formula; space group; system; method; result
ZrFeSi; Pnma; (101) surface; RPBE; energy of nitrogen adsorption with the revised Perdew–Burke–Ernzerhof (RPBE) functional -1.30 eV
Pd₄Ag₃Hg; P4/mmm; -; r2SCAN; volume per atom 16 Å3/atom
CsTa68S8; P4/mmm; -; PBEsol; "volumetric mass density 14.45 g/cm^3; ΔE vs. competing phases 23 meV/atom; total DOS at the Fermi energy 0.99 per eV per atom"
Sc2TiO5; Pnma; (100) surface; r2SCAN; surface energy γ 1.0 J/m^2